Computed values

| compound | symmetry | case | functional | result |
|---|---|---|---|---|
| alpha-Si3N4 | P31c | P on N's site, on the 6c site with 3 Si neighbours at a mean 1.73 Å | DD-RSH-CAM | shortest P–Si bond length, q = -4 2.25 angstrom; phosphorus displacement from the lattice site in the -4 charge state 1.90 angstrom |
| HfSiO4 | I41/amd | P on O's site | DD-RSH-CAM | shortest P–Si bond length, q = -1 2.00 angstrom; phosphorus displacement from the lattice site in the -1 charge state 0.42 angstrom |
| sinoite (disilicon dinitride oxide) | - | P_N defect | r2SCAN | shortest P–Si bond length, q = +1 2.13 angstrom; phosphorus displacement from the lattice site in the +1 charge state 0.69 angstrom; shortest P–Si bond length, q = 0 2.10 angstrom; phosphorus displacement from the lattice site in the 0 charge state 0.91 angstrom; shortest P–Si bond length, q = -2 2.10 angstrom; phosphorus displacement from the lattice site in the -2 charge state 2.30 angstrom |
| zinc-blende GeSi | F-43m | P_i defect | r2SCAN | shortest P–Si bond length, q = 0 2.18 angstrom; shortest P–Si bond length, q = -1 2.12 angstrom |